Formula; Symmetry; Case; Functional; Remark; Result
NaCeS2; R-3m; -; DFT (PBEsol); -; volume per atom 23.6 A^3/atom
ZrVN; P3m1; -; WC; -; "average DOS within approximately ±0.2 eV of the Fermi level 0.591 states/eV per atom; mean magnitude of the group velocity on the Fermi surface 2.064 10⁵ m/s"
Co2Si; Fm-3m; under biaxial strain of +1% in the (001) plane; hybrid DFT (HSE06); -; "average DOS within approximately ±0.2 eV of the Fermi level 0.517 states/eV per atom; spin polarization near E_F -68.58 %; largest local spin magnetic moment μ_spin 0.772 μB; E_strain 2.273 meV per atom; half-trace of the in-plane stress tensor (compression negative) 2.960 GPa"
BaTi2O5; C2; -; MACE-MPA-0 (machine-learned potential); -; ΔE_f -3.24 eV atom⁻¹
Al4CN2O; I-42m; -; HSE12s; -; calculated band gap 3.09 eV
BaMoN2; P4/nmm; -; WC; -; average DOS within approximately ±0.2 eV of the Fermi level 0.931 states/eV per atom
Pt4Pd3Au5; Cm; -; DFT (r2SCAN); -; "theoretical density 17.99 g/cm^3; average nearest-neighbor distance 2.799 angstrom; a-axis length 9.739 angstrom; lattice constant b 5.621 angstrom; c 7.028 angstrom; ∠(a, c) of the conventional cell 90.21 deg"
CsPSO2; Immm; -; DFT (PBEsol); doubtful; electron effective mass 2.38 m₀